First-principles data

Q: What does r2SCAN give for interstitially segregated C at the Σ3 (111)[1-10] STGB in bcc Mo (one C atom per 0.17 nm² of boundary, pulled along its normal at 0 K with the lateral lattice held, 30-site bicrystal 4.5 Å across at its narrowest with boundaries 14 Å apart) (remark: not checked against measurements; the boundary with C gave way in part first, so it may depend much on the loading steps; too small to tell from the scatter between runs)?
A: The change in the ideal tensile strength from the clean boundary's is 1.6 %.

Q: What does RPBE give for interstitial O at the Σ3 (111)[1-10] symmetric tilt grain boundary in bcc W (one O atom per 0.17 nm² of boundary, pulled along its normal at 0 K with the lateral lattice held, 30-site bicrystal 4.5 Å across at its narrowest with boundaries 14 Å apart) (remark: not checked against measurements)?
A: The change in the ideal tensile strength from the clean boundary's is -55.1 %.